Task: estimate the DFT-PBE result for a fluorine atom occupying an oxygen lattice site (next to 1 Ge and 2 Si) in GeSiO4 in Cmmm, No. 65 (sublattice concentration 1/16).
Answer: ΔE_sub 1.72 eV

Q: What does DFT (LDA) give for the (100) surface of TiSi in Cmmm (7.2 Å film) (remark: doubtful: it includes the strain energy of another functional's geometry)?
A: The surface formation energy is 1.92 J m-2.